First-principles data

crystal  space group  functional  n(Y 4d) per atom summed over filled states  mean energy of the filled yttrium 4d states measured from the Fermi level [eV]  n(Ir 5d) per atom summed over filled states  mean energy of the filled iridium 5d states measured from the Fermi level [eV]  n(Cl 3p) per atom summed over filled states  mean energy of the filled chlorine 3p states measured from the Fermi level [eV]
triclinic Cl$_{10}$IrY$_6$  P$\bar{1}$, triclinic  r2SCAN+rVV10  1.7  -3.59  7.8  -3.27  5.4  -6.08